## hexagonal RaTiGe₃O₉ [P6̄c2]
r2SCAN meta-GGA results
calculated minimum direct energy gap: 3.74 eV
calculated band gap with SOC: 3.68 eV